At the GGA-PBEsol level, the (110) tetragonal ordered PbSe0.5Te0.5 surface (P4mm) (t_film = 12.7 Å) shows a surface formation energy of 0.2 J/m². According to LDA, the (110) c-BN surface (t_film = 10.3 Å) (remark: doubtful: it includes the strain energy of another functional's geometry) has a surface formation energy of 3.4 J/m². At the PET-MAD-S 1.6 (machine-learned potential) level, the (010) monoclinic ordered Cd0.6Zn0.4Se0.8Te0.2 surface (Cm) (t_film = 8.6 Å) shows a surface formation energy of 0.4 J/m². According to SevenNet-l3i5+D3(BJ) (machine-learned potential), the (010) surface of Cu2InAlO4 (C2/m) (6.0 Å film) has a surface formation energy of 1.0 J/m². According to PW91, the (110) zinc blende AlP surface (t_film = 9.7 Å) (remark: doubtful: it includes the strain energy of another functional's geometry) has a surface formation energy of 0.9 J/m². According to PET-OMAD-S (machine-learned potential), the (100) beta-NaFeO2-type ZnGeN2 surface (t_film = 13.8 Å) has a surface formation energy of 1.7 J/m². At the PET-OMat-S (machine-learned potential) level, the (110) surface of InBi (F-43m) (9.5 Å film) shows a surface formation energy of 0.2 J/m². According to GGA-PBE, the (11-20) hexagonal CoAg surface (P-6m2) (t_film = 5.4 Å) has a surface formation energy of 1.1 J/m². At the GGA-PBEsol level, the (100) surface of YRh2Ge2 (I4/mmm) (8.2 Å film) shows a surface formation energy of 1.8 J/m². At the GGA-PBEsol level, the (001) scheelite SrWO4 surface (t_film = 5.9 Å) shows a surface formation energy of 0.4 J/m². According to PET-OMat-S (machine-learned potential), the (11-20) rhombohedral AlBN2 surface (R3m) (t_film = 4.3 Å) has a surface formation energy of 1.6 J/m². At the r²SCAN level, the (100) Cu3Ti-type Cu3Sn surface (t_film = 8.5 Å) (remark: doubtful: it includes the strain energy of another functional's geometry) shows a surface formation energy of 1.0 J/m². At the MACE-MPA-0 (machine-learned potential) level, the (001) orthorhombic perovskite SrZrO3 surface (Pnma) (t_film = 11.7 Å) shows a surface formation energy of 1.0 J/m². According to GGA-PBEsol, the (001) cubic HfTe2 surface (Fd-3m) (t_film = 5.6 Å) has a surface formation energy of 0.5 J/m². According to GGA-PBE, the (110) orthorhombic FeNi3B2 surface (Fmm2) (t_film = 7.3 Å) has a surface formation energy of 2.3 J/m². At the GGA-PBE level, the (11-20) trigonal Nb2WCN2 surface (P3m1) (t_film = 7.4 Å) shows a surface formation energy of 3.0 J/m².